DFT results

isolated Cr⁰–Kr⁰ atom pair, lowest electronic state found, unrestricted calculation | scalar-relativistic r2SCAN | expectation value of S² (0.25 Å apart) 2.01 | expectation value of S² (0.3 Å apart) 2.01 | expectation value of S² (0.35 Å apart) 0.56 | expectation value of S² (0.4 Å apart) 2.01 | expectation value of S² (0.45 Å apart) 2.01 | expectation value of S² (0.5 Å apart) 2.04
an isolated pair of neutral Sn and Hf atoms, lowest electronic state found, spin-unrestricted | scalar-relativistic r2SCAN | expectation value of S² (0.4 Å apart) 0.00 | expectation value of S² (0.45 Å apart) 0.00 | expectation value of S² (0.5 Å apart) 2.01 | expectation value of S² (0.6 Å apart) 2.03 | expectation value of S² (0.7 Å apart) 2.02 | expectation value of S² (0.8 Å apart) 2.02
isolated Na⁰–Co⁰ atom pair, lowest electronic state found, unrestricted calculation | scalar-relativistic r2SCAN | expectation value of S² (0.15 Å apart) 0.00 | expectation value of S² (0.2 Å apart) 0.00 | expectation value of S² (0.25 Å apart) 0.00 | expectation value of S² (0.3 Å apart) 0.53 | expectation value of S² (0.35 Å apart) 0.00 | expectation value of S² (0.4 Å apart) 0.00
isolated B⁰–Ba⁰ atom pair, lowest electronic state found, unrestricted calculation | scalar-relativistic r2SCAN | expectation value of S² (0.15 Å apart) 0.75 | expectation value of S² (0.2 Å apart) 0.75 | expectation value of S² (0.25 Å apart) 0.75 | expectation value of S² (0.3 Å apart) 0.75 | expectation value of S² (0.35 Å apart) 0.75 | expectation value of S² (0.4 Å apart) 0.75
isolated Rb⁰–Lu⁰ atom pair, lowest electronic state found, unrestricted calculation | scalar-relativistic r2SCAN | expectation value of S² (0.35 Å apart) 0.00 | expectation value of S² (0.4 Å apart) 0.00 | expectation value of S² (0.45 Å apart) 2.01 | expectation value of S² (0.5 Å apart) 2.00 | expectation value of S² (0.6 Å apart) 0.00 | expectation value of S² (0.7 Å apart) 0.00
an isolated pair of neutral B and Cd atoms, lowest electronic state found, spin-unrestricted | scalar-relativistic r2SCAN | expectation value of S² (0.125 Å apart) 0.76 | expectation value of S² (0.15 Å apart) 0.76 | expectation value of S² (0.2 Å apart) 3.75 | expectation value of S² (0.25 Å apart) 3.75 | expectation value of S² (0.3 Å apart) 3.75 | expectation value of S² (0.35 Å apart) 3.75
isolated B⁰–Na⁰ atom pair, lowest electronic state found, unrestricted calculation | scalar-relativistic r2SCAN | expectation value of S² (0.25 Å apart) 2.12 | expectation value of S² (0.3 Å apart) 6.00 | expectation value of S² (0.35 Å apart) 2.00 | expectation value of S² (0.4 Å apart) 2.00 | expectation value of S² (0.45 Å apart) 2.00 | expectation value of S² (0.5 Å apart) 2.00
isolated Mg⁰–Os⁰ atom pair, lowest electronic state found, unrestricted calculation | scalar-relativistic r2SCAN | expectation value of S² (1.2 Å apart) 0.00 | expectation value of S² (1.3 Å apart) 0.00 | expectation value of S² (1.4 Å apart) 2.01 | expectation value of S² (1.5 Å apart) 2.03 | expectation value of S² (1.6 Å apart) 2.07 | expectation value of S² (1.8 Å apart) 2.11